Calculated properties

[PET-OMat-S (machine-learned potential)] monoclinic Ag4Au5Cu in P2/m, #10: V/N = 17 Å³ per atom
[r2SCAN] theta-TaN in P-6m2, P substituting for N, 1 in 18: near-Fermi-level density of states (DOS, window half-width ≈ 0.4 eV) = 0.044 states/eV per atom